{"compound": "hexagonal Ti5Sn4", "space_group": "P63/mcm, No. 193", "system": "neutral Ti-site vacancy (VTi) (7-fold site), 36-atom supercell", "method": "optPBE-vdW", "mean density of states in a window of roughly ±0.4 eV centred on E_F [states/eV per atom]": 0.873}
{"compound": "tetragonal Ti5Te4", "space_group": "I4/m, No. 87", "system": "Gd replacing Ti (GdTi) (12-fold site), substitution level 1/15", "method": "HSE06", "mean density of states in a window of roughly ±0.4 eV centred on E_F [states/eV per atom]": 0.423, "spin polarisation near the Fermi level [%]": -2.04, "total spin magnetic moment of the cell [μB]": 12.69, "highest spin moment of any atom [μB]": 7.395}
{"compound": "tetragonal In2ScPd3", "space_group": "P4/mmm, No. 123", "method": "LAK", "mean density of states in a window of roughly ±0.4 eV centred on E_F [states/eV per atom]": 0.415}
{"compound": "hexagonal Ti4N2PSb", "space_group": "P-6m2, No. 187", "system": "O replacing P (OP), substitution level 1/4", "method": "r2SCAN", "mean density of states in a window of roughly ±0.4 eV centred on E_F [states/eV per atom]": 0.539}
{"compound": "rhombohedral TiTa2NbMo4", "space_group": "R-3m, No. 166", "system": "neutral antisite Ti on the Ta sublattice (TiTa), 32-atom supercell", "method": "PBEsol", "mean density of states in a window of roughly ±0.4 eV centred on E_F [states/eV per atom]": 1.025}
{"compound": "orthorhombic Mn2Fe2CoNi11", "space_group": "Pmmm, No. 47", "method": "r2SCAN", "mean density of states in a window of roughly ±0.4 eV centred on E_F [states/eV per atom]": 0.518, "spin polarisation near the Fermi level [%]": -39.92, "highest spin moment of any atom [μB]": 3.488}
{"compound": "Ba2Ir3O8", "space_group": "C2/m", "system": "F substituting for O (site 2 of 3), 1 in 16", "method": "r2SCAN+D3(BJ)-ATM", "remark": "doubtful: the average over energy may be far from the value at the Fermi level itself, and can even change the other way", "mean density of states in a window of roughly ±0.4 eV centred on E_F [states/eV per atom]": 0.387}
{"compound": "Mg2WPd9", "space_group": "P4/mmm", "system": "neutral Pd-on-W antisite, 48-atom cell", "method": "WC", "mean density of states in a window of roughly ±0.4 eV centred on E_F [states/eV per atom]": 0.802}
{"compound": "tetragonal Mg2NiIn8", "space_group": "P4/mmm, No. 123", "system": "neutral Mg-site vacancy (VMg), 33-atom supercell", "method": "HSE06", "mean density of states in a window of roughly ±0.4 eV centred on E_F [states/eV per atom]": 0.350}
{"compound": "tetragonal MgAu6", "space_group": "P4/mmm, No. 123", "system": "neutral Au-site vacancy (VAu) (12-fold site), 28-atom supercell", "method": "r2SCAN+SOC", "mean density of states in a window of roughly ±0.4 eV centred on E_F [states/eV per atom]": 0.280}
{"compound": "α-WP2", "system": "neutral antisite P on the W sublattice (PW), 36-atom supercell", "method": "HSE06", "remark": "doubtful: the average over energy may be far from the value at the Fermi level itself, and can even change the other way", "mean density of states in a window of roughly ±0.4 eV centred on E_F [states/eV per atom]": 0.198}
{"compound": "rhombohedral Y7RuI12", "space_group": "R-3, No. 148", "system": "Br replacing I (BrI) (site 1 of 2), substitution level 1/24", "method": "r2SCAN", "mean density of states in a window of roughly ±0.4 eV centred on E_F [states/eV per atom]": 0.365, "spin polarisation near the Fermi level [%]": -26.60, "highest spin moment of any atom [μB]": 0.185}
{"compound": "Fe3Co4", "space_group": "R-3m", "system": "Cu substituting for Co (site 2 of 2), 1 in 16", "method": "HISS", "mean density of states in a window of roughly ±0.4 eV centred on E_F [states/eV per atom]": 0.198, "spin polarisation near the Fermi level [%]": -9.70, "total spin magnetic moment of the cell [μB]": 63.72, "highest spin moment of any atom [μB]": 3.346}
{"compound": "monoclinic RhPt8Pd2", "space_group": "C2/m, No. 12", "method": "r2SCAN+SOC", "mean density of states in a window of roughly ±0.4 eV centred on E_F [states/eV per atom]": 1.422}
{"compound": "monoclinic Sr5Ca2", "space_group": "C2/m, No. 12", "system": "neutral O in an interstitial position (O_i), 28-atom supercell", "method": "r2SCAN", "mean density of states in a window of roughly ±0.4 eV centred on E_F [states/eV per atom]": 1.131}
{"compound": "tetragonal Sc2CuSe4", "space_group": "I41/amd, No. 141", "system": "Br replacing Se (BrSe), substitution level 1/16", "method": "r2SCAN+SOC", "mean density of states in a window of roughly ±0.4 eV centred on E_F [states/eV per atom]": 0.462}
{"compound": "hexagonal Y3InN2", "space_group": "P63/mmc, No. 194", "system": "Gd replacing Y (GdY) (6-fold site), substitution level 1/18", "method": "HSE06", "mean density of states in a window of roughly ±0.4 eV centred on E_F [states/eV per atom]": 0.283, "spin polarisation near the Fermi level [%]": 0.02, "total spin magnetic moment of the cell [μB]": 7.329, "highest spin moment of any atom [μB]": 7.013}
{"compound": "monoclinic Zr3Nb4N7", "space_group": "Cm, No. 8", "system": "neutral Nb-site vacancy (VNb) (site 1 of 4), 42-atom supercell", "method": "r2SCAN+SOC", "mean density of states in a window of roughly ±0.4 eV centred on E_F [states/eV per atom]": 0.316}
{"compound": "rhombohedral Zr3N2", "space_group": "R-3c, No. 167", "method": "PBEsol", "mean density of states in a window of roughly ±0.4 eV centred on E_F [states/eV per atom]": 0.484}
{"compound": "rhombohedral Ba6IrPtAu2", "space_group": "R3, No. 146", "system": "neutral Pt self-interstitial (Pt_i), 30-atom supercell", "method": "HSE12s", "mean density of states in a window of roughly ±0.4 eV centred on E_F [states/eV per atom]": 0.540}
{"compound": "Sc2SnSe", "space_group": "R-3m", "method": "LDA", "mean density of states in a window of roughly ±0.4 eV centred on E_F [states/eV per atom]": 0.678}
{"compound": "hexagonal LaPt6Ge3Si", "space_group": "P-6m2, No. 187", "method": "BEEF-vdW", "mean density of states in a window of roughly ±0.4 eV centred on E_F [states/eV per atom]": 0.439}
{"compound": "hexagonal LaAlGe", "space_group": "P63/mmc, No. 194", "system": "neutral La-site vacancy (VLa) (site 2 of 2), 48-atom supercell", "method": "r2SCAN+SOC", "mean density of states in a window of roughly ±0.4 eV centred on E_F [states/eV per atom]": 0.297}
{"compound": "trigonal MnCo2Fe3", "space_group": "P-3m1, No. 164", "method": "PBEsol", "mean density of states in a window of roughly ±0.4 eV centred on E_F [states/eV per atom]": 1.111, "spin polarisation near the Fermi level [%]": 7.98, "highest spin moment of any atom [μB]": 2.545, "magnetocrystalline anisotropy per atom (positive favours an easy axis over an easy plane) [meV/atom]": -0.011, "magnetocrystalline anisotropy energy density (positive for an easy axis) [MJ/m³]": -0.157, "orbital magnetic moment μ_L of the most magnetic species [μB]": 0.050}
{"compound": "WC-type NbN", "space_group": "P-6m2", "system": "Sn substituting for Nb, 1 in 18", "method": "LDA", "mean density of states in a window of roughly ±0.4 eV centred on E_F [states/eV per atom]": 0.258}
{"compound": "monoclinic Zr5GaSn2", "space_group": "C2/c, No. 15", "method": "r2SCAN", "mean density of states in a window of roughly ±0.4 eV centred on E_F [states/eV per atom]": 0.884}
{"compound": "Ta4Cu3", "space_group": "P6/mmm", "system": "neutral Ta vacancy (14-fold site), 28-atom cell", "method": "r2SCAN", "mean density of states in a window of roughly ±0.4 eV centred on E_F [states/eV per atom]": 0.777}
{"compound": "B2 YRh", "space_group": "Pm-3m, No. 221", "method": "r2SCAN", "mean density of states in a window of roughly ±0.4 eV centred on E_F [states/eV per atom]": 0.458, "Hill shear modulus [GPa]": 33.76, "modulus of elasticity (Hill average) [GPa]": 92.42, "elastic stiffness constant C11 [GPa]": 153.7, "elastic stiffness constant C12 [GPa]": 98.88, "elastic stiffness constant C44 [GPa]": 38.80}
{"compound": "Zr3SSe3Te2", "space_group": "P3m1", "system": "P substituting for Te (site 1 of 2), 1 in 8", "method": "HSE12s", "mean density of states in a window of roughly ±0.4 eV centred on E_F [states/eV per atom]": 0.126}
{"compound": "tetragonal Ca3LaSn12", "space_group": "P4/mmm, No. 123", "method": "OFR2", "mean density of states in a window of roughly ±0.4 eV centred on E_F [states/eV per atom]": 0.456}
{"compound": "hexagonal Co6BSiGe", "space_group": "P-6, No. 174", "method": "r2SCAN", "mean density of states in a window of roughly ±0.4 eV centred on E_F [states/eV per atom]": 0.783, "spin polarisation near the Fermi level [%]": -68.53, "highest spin moment of any atom [μB]": 1.326}
{"compound": "tetragonal Mn6CoPt", "space_group": "P4/mmm, No. 123", "system": "neutral antisite Pt on the Co sublattice (PtCo), 32-atom supercell", "method": "r2SCAN", "remark": "doubtful: the cells may be in different spin or electronic states, so their differences needn't come from the stated change", "mean density of states in a window of roughly ±0.4 eV centred on E_F [states/eV per atom]": 0.839, "spin polarisation near the Fermi level [%]": 11.62, "total spin magnetic moment of the cell [μB]": 50.32, "highest spin moment of any atom [μB]": 3.131}